Simulation summary

Task: estimate the PBEsol result for a (100)-oriented Ti₄CoCu₃ surface (No. 107) (4.3 Å thick film).
Answer: surface energy 1.92 J/m²

Q: What does HSE06 give for the (001) surface of In2ZrCl6 (C2/m) (11.5 Å film) (remark: doubtful: it includes the strain energy of another functional's geometry)?
A: The surface energy is -0.01 J/m².

Q: What does HISS give for the (001) surface of ZrSnO4 (C2/c) (7.6 Å film) (remark: doubtful: it includes the strain energy of another functional's geometry)?
A: The surface energy is 1.34 J/m².

Task: estimate the PBEsol result for a (100)-oriented Nb₂NiGe₂ surface (No. 12) (4.3 Å thick film).
Answer: surface energy 1.99 J/m²